Simulation summary

compound & case & theory & remark & result \\
\hline
clean TiN(100) & reaction Mn(iPr-amd)2 → Mn(iPr-amd)* + iPr-amd* (Mn(iPr-amd)2 = bis(N,N'-diisopropylacetamidinato)manganese), 10 Pa gas pressure, 1.78 nm² cell & transition-state theory on rev-vdW-DF2//r2SCAN+rVV10 & this method missed its lab check on sticking probabilities; from a constrained structure, not a true saddle; the product can fall back, so it assumes a further step that takes 1 s; with estimated vibrations & log10 of the net turnover frequency in s⁻¹ at 150 °C, neglecting competing reactions 3.1; log10 of the net turnover frequency in s⁻¹ at 250 °C, neglecting competing reactions 4.0; log10 of the net turnover frequency in s⁻¹ at 350 °C, neglecting competing reactions 1.9; log10 of the net turnover frequency in s⁻¹ at 450 °C, neglecting competing reactions -0.8 \\
bare Cu(100) & reaction Ru(EtCp)2 → C14H17Ru* + H* (by C-H scission; Ru(EtCp)2 = bis(ethylcyclopentadienyl)ruthenium) at a full inhibitor layer of (dimethylamino)trimethylsilane (bound by SiMe3(NMe2) → SiC5H14N* + ½ H2; 2.0 per nm²), less one molecule per cell,, 1.01 nm² cell, gas at 10 Pa & transition-state theory on optB88-vdW//r2SCAN+rVV10 & not checked against measurements; assumes that the H is carried off; crowded by its periodic images; with estimated vibrations & log10 of the net turnover frequency in s⁻¹ at 150 °C, neglecting competing reactions -0.3; log10 of the net turnover frequency in s⁻¹ at 250 °C, neglecting competing reactions -0.4; log10 of the net turnover frequency in s⁻¹ at 350 °C, neglecting competing reactions -0.4 \\
aminated (001) surface of monoclinic HfO2 with bridging NH2 and OH densities of 3.8 and 3.8 nm⁻², respectively & reaction N-H* + HfCl4 → N-HfCl3* + HCl at a full inhibitor layer of aniline (bound by aniline + NH2* → C6H6N* + NH3; 3.8 per nm²), less one molecule per cell,, 1.06 nm² periodic slab model & optB88-vdW//r2SCAN+rVV10 & not checked against measurements; the slab has a lower form & ΔE‡ relative to the separated reactants -0.39 eV; E_TS − E_IS, with the adsorbed state as initial state (IS) 1.41 eV; change in transition-state energy on inhibition, inhibited minus uninhibited, most favourable site on each surface 0.27 eV; reaction energy from the separated reactants to the adsorbed products -0.83 eV; reaction energy from the separated reactants to the separated products -0.50 eV \\
amorphous Al2O3 with 7.2 OH per nm² & reaction O-H* + InMe3 → O-InMe2* + CH4 (InMe3 = trimethylindium) at a full inhibitor layer of aniline (bound by aniline + OH* → C6H6N* + H2O; 4.5 per nm²), less one molecule per cell,, 1.11 nm² cell & r2SCAN+rVV10 & one patch of a glass that a learned potential made; the slab has a lower form & transition-state Bader charge of the reacting O atom -1.50 e; transition-state Bader charge of the reacting H atom 0.48 e; transition-state Bader charge of the reacting In atom 1.44 e; transition-state Bader charge of the reacting C atom -0.65 e \\
amorphous SiO2 with 4.1 OH per nm² & reaction O-H* + MoO2Cl2 → O-MoO2Cl* + HCl at a full inhibitor layer of (dimethylamino)dimethyl(3,3,3-trifluoropropyl)silane (bound by SiMe2(C2H4CF3)(NMe2) + H* → SiC5H10F3* + C2H7N; 2.1 per nm²), 1.45 nm² cell, gas at 10 Pa & transition-state theory on r2SCAN+rVV10 & not checked against measurements; an unconfirmed saddle; one patch of a glass that a learned potential made; the slab has a lower form; with estimated vibrations & log10 of the net turnover frequency in s⁻¹ at 250 °C, neglecting competing reactions -4.1; log10 of the net turnover frequency in s⁻¹ at 400 °C, neglecting competing reactions -3.4; log10 of the net turnover frequency in s⁻¹ at 550 °C, neglecting competing reactions -2.9 \\
clean ruthenium (0001) surface & reaction Ru(acac)3 → Ru(acac)2* + acac* (Ru(acac)3 = tris(acetylacetonato)ruthenium) at a full inhibitor layer of butanethiol (bound by BuSH → C4H9S* + ½ H2; 5.7 per nm²), less one molecule per cell,, 1.57 nm² periodic slab model & r2SCAN+rVV10 & not checked against measurements; a structure isn't fully relaxed; a surface atom is drawn up, over an unknown barrier; from a constrained structure, not a true saddle & ΔE‡ relative to the separated reactants 5.55 eV; E_TS − E_IS, with the adsorbed state as initial state (IS) 6.46 eV; change in transition-state energy on inhibition, inhibited minus uninhibited, most favourable site on each surface 9.55 eV \\
model native oxide of Mo: a-MoO3, 4.1 OH nm⁻² & MoO2Cl2 adsorbed on a full inhibitor layer of ethanol (bound by EtOH + OH* → C2H5O* + H2O; 3.4 per nm²), less one molecule per cell,, 10 Pa gas pressure, 1.46 nm² cell & transition-state theory on HSE06-D3(BJ)//r2SCAN+rVV10 & not checked against measurements; one patch of a glass that a learned potential made; with estimated vibrations & log10(equilibrium coverage) of the molecularly adsorbed species at 400 °C, as a fraction of sites and with reactions neglected -8.8 \\
Si(100)-(2×1), with one NH2 and one H on each dimer, and every NH2 on the same side of the row & HfCl4 adsorbed on a full inhibitor layer of butanethiol (bound by BuSH + NH2* → C4H9S* + NH3; 3.4 per nm²), 1.18 nm² cell, gas at 10 Pa & transition-state theory on HSE06-D3(BJ)//r2SCAN+rVV10 & not checked against measurements; with estimated vibrations & log10(equilibrium coverage) of the molecularly adsorbed species at 250 °C, as a fraction of sites and with reactions neglected -2.9 \\